DFT results

1. Sc2Pd2In (#127): r2SCAN meta-GGA small-sphere absorption in water over the 400–700 nm range 19 μm²/μm³, small-sphere absorption in water over the 700–1350 nm range 5.2 μm²/μm³
2. AuSbTe2 (R-3m): r2SCAN+rVV10 small-sphere absorption in water over the 400–700 nm range 5.5 μm²/μm³, small-sphere absorption in water over the 700–1350 nm range 2.0 μm²/μm³